DFT results

crystal & case & functional & remark & result \\
\hline
clean Mo(100) + 20.2 Cl/nm² & recoil ejection of Cl from the surface, 0.79 nm² slab at 0 K, Cl launched along the outward normal from 2.27 Å below the top atom, 1 bond to substrate Mo & r²SCAN molecular dynamics & not checked against measurements & estimated final outward KE of ejected Cl following a recoil of 5.484 eV 0.43 eV \\
initially bare cubic TaN(100), then modified (added Cl: 10.4 per nm²) & recoil ejection of Cl from the surface, kick along the outward normal to the Cl atom, which has 1 Cl-Ta bond to the surface and is outermost, 0.77 nm² cell at 0 K & r²SCAN molecular dynamics & not checked against measurements; r2SCAN probably overstates the slab's magnetism & estimated final outward KE of ejected Cl following a recoil of 5.141 eV 0.05 eV; estimated final outward KE of ejected Cl following a recoil of 5.424 eV 0.35 eV; estimated final outward KE of ejected Cl following a recoil of 6.954 eV 1.87 eV \\